Calculations on the (110) surface of Mg₇Pt₂Au₂ [I4/mmm] with r2SCAN yield a work function of 4.1 eV.
Calculations on zircon-type holmium arsenate (element: As, hole: whole) with r²SCAN, with a whole hole yield a first inflection of the As K edge with a whole hole of 11891.3 eV, a first peak of the As K edge with a whole hole of 11892.5 eV, a cross-section at the first peak of the As K edge with a whole hole of 0.0561 Mb and a tallest peak of the As K edge with a whole hole of 11892.5 eV.